DFT (PBEsol) predicts that Li substituting for Pd in PdAl (space group P213) (1 in 16) has an average DOS within approximately ±0.4 eV of the Fermi level of 0.231 states/eV per atom.
MS1 gives a neutral vacant As site (9-fold site) in As4Rh6Sc (space group P-6m2) (supercell of 33 atoms) (remark: doubtful: the average over energy may be far from the value at the Fermi level itself, and can even change the other way) an average DOS within approximately ±0.4 eV of the Fermi level of 0.498 states/eV per atom.
optB86b-vdW predicts that Pt substituting for Al in PdAl2 (space group Fm-3m) (1 in 32) (remark: doubtful) has an average DOS within approximately ±0.4 eV of the Fermi level of 0.378 states/eV per atom.
rSCAN predicts that a Pb dopant on an Al site (site 1 of 6) in Al6Cu3Ru (space group P3m1) (1 of 18 replaced) has an average DOS within approximately ±0.4 eV of the Fermi level of 0.208 states/eV per atom.